First-principles data

wurtzite GaN (P63mc), Mn on Ga's site next to S on N's site, net spin 3 μB at charge +2 and 4 μB at charge +1; HSE06 + one-dimensional multiphonon theory (remark: the pair isn't bound at some charges; such values missed their lab check badly, and real capture can be far faster); σp(T = 300 K) for direct multiphonon capture of a hole at a defect of charge +1 1.3e-17 cm²; σp(T = 150 K) for direct multiphonon capture of a hole at a defect of charge +1 2.7e-18 cm²; σp(T = 450 K) for direct multiphonon capture of a hole at a defect of charge +1 2.5e-17 cm²; hole capture coefficient Cp at 300 K by direct multiphonon capture, initial charge state +1 1.3e-10 cm³/s; thermal activation energy of σp near 300 K, hole capture by the defect in charge state +1 0.05 eV
zincblende Si₀.₅Ge₀.₅, defect pair of phosphorus substituting for germanium and a vacant silicon site, chemically ordered alloy, total spin moment of 2 μ_B in the -1 charge state and 1 μ_B in the -2 charge state; HISS + one-dimensional multiphonon theory with HSE06 coupling (remark: the spin is unsure; from an extrapolated curve; such values missed their lab check badly, and real capture can be far faster); direct nonradiative multiphonon electron capture cross section at T = 300 K, initial charge state -1 1.6e-16 cm²
ZnTe, tin substituting for zinc, N↑ − N↓ equivalent to 0 μB at q = +2 and 1 μB at q = +1; r²SCAN + one-dimensional multiphonon theory with HSE06 coupling (remark: other routes probably dominate; depends on where the coupling is taken; such values missed their lab check badly, and real capture can be far faster); σp(T = 300 K) for direct multiphonon capture of a hole at a defect of charge +1 3e-19 cm²
sapphire (Al₂O₃), copper interstitial, net spin moment: 1 μB for charge 0, 0 μB for charge -1, metastable defect configuration for charge 0; DD-r²SCAN + one-dimensional multiphonon theory with HSE06 coupling (remark: one charge is never the lowest (negative U); one vibration describes it poorly; from an extrapolated curve; near or past the s-wave limit, so it only shows fast capture; such values missed their lab check badly, and real capture can be far faster); direct nonradiative multiphonon electron capture cross section at T = 300 K, initial charge state 0 3.6e-13 cm²
GaAs, defect pair of a vacant arsenic site and a hydrogen interstitial, magnetic moment 0 μB in charge state 0 and 1 μB in charge state -1, metastable configuration in charge states 0 and -1; r²SCAN + one-dimensional multiphonon theory with HSE06 coupling (remark: one charge is never the lowest (negative U); the carrier changes its orbital on the way; such values missed their lab check badly, and real capture can be far faster); direct nonradiative multiphonon electron capture cross section at T = 300 K, initial charge state 0 5.8e-17 cm²
MgO, carbon substituting for oxygen, N↑ − N↓ equivalent to 3 μB at q = +1 and 2 μB at q = 0; DD-r²SCAN + one-dimensional multiphonon theory with HSE06 coupling (remark: the carrier changes its orbital on the way; such values missed their lab check badly, and real capture can be far faster); σp(T = 300 K) for direct multiphonon capture of a hole at a defect of charge 0 8.8e-24 cm²
rutile GeO₂, cobalt substituting for germanium, N↑ − N↓ equivalent to 1 μB at q = 0 and 0 μB at q = -1; DD-r²SCAN + one-dimensional multiphonon theory with HSE06 coupling (remark: a lower electronic state was found; other routes probably dominate; depends on where the coupling is taken; such values missed their lab check badly, and real capture can be far faster); σp(T = 300 K) for direct multiphonon capture of a hole at a defect of charge -1 5.2e-16 cm²
bixbyite In₂O₃, rhodium substituting for indium, In site in a shell of 6 O, mean radius 2.18 Å, charge states +2 and +1 with net moments of 2 μB and 1 μB respectively; r²SCAN + one-dimensional multiphonon theory with HSE06 coupling (remark: the carrier changes its orbital on the way; from an extrapolated curve; other routes probably dominate; such values missed their lab check badly, and real capture can be far faster); direct nonradiative multiphonon electron capture cross section at T = 300 K, initial charge state +2 7.7e-19 cm²
beta-Si3N4 (P63/m), C on Si's site next to C on Si's site, net spin 1 μB at charge +1 and 0 μB at charge 0, in a metastable form at charge 0; r²SCAN + one-dimensional multiphonon theory with HSE06 coupling (remark: the pair isn't bound at some charges; from an extrapolated curve; such values missed their lab check badly, and real capture can be far faster); σp(T = 300 K) for direct multiphonon capture of a hole at a defect of charge 0 1.1e-14 cm²
3C-SiC (F4̄3m), scandium substituting for silicon, N↑ − N↓ equivalent to 1 μB at q = 0 and 0 μB at q = -1; HSE06 + one-dimensional multiphonon theory (remark: other routes probably dominate; such values missed their lab check badly, and real capture can be far faster); direct nonradiative multiphonon electron capture cross section at T = 300 K, initial charge state 0 1.3e-20 cm²; direct nonradiative multiphonon electron capture cross section at T = 150 K, initial charge state 0 5.9e-21 cm²; direct nonradiative multiphonon electron capture cross section at T = 450 K, initial charge state 0 4.2e-20 cm²; electron trapping coefficient at 300 K via direct multiphonon emission, trap charge state 0 prior to capture 2.7e-13 cm³/s; Ea of the electron capture cross section around 300 K, defect initially in charge state 0 0.06 eV
baddeleyite (ZrO₂), zirconium self-interstitial, N↑ − N↓ equivalent to 1 μB at q = +1 and 0 μB at q = 0; r²SCAN + one-dimensional multiphonon theory with HSE06 coupling (remark: near or past the s-wave limit, so it only shows fast capture; such values missed their lab check badly, and real capture can be far faster); direct nonradiative multiphonon electron capture cross section at T = 300 K, initial charge state +1 3.6e-13 cm²
CuAu-I ordered In₀.₅Ga₀.₅As (P4̄m2), antimony substituting for gallium, N↑ − N↓ equivalent to 0 μB at q = +2 and 1 μB at q = +1; r²SCAN + one-dimensional multiphonon theory with HSE06 coupling (remark: other routes probably dominate; such values missed their lab check badly, and real capture can be far faster); σp(T = 300 K) for direct multiphonon capture of a hole at a defect of charge +1 2.1e-17 cm²